MgY2GeO6 (space group P4/mmm) by MACE-MPA-0 (machine-learned potential) -> minimum optical phonon frequency ω_min at the Γ point (imaginary modes negative) -124.6 cm⁻¹
Tl2CO3 (space group P63/mcm) by MACE-MPA-0 (machine-learned potential) -> minimum optical phonon frequency ω_min at the Γ point (imaginary modes negative) -30.48 cm⁻¹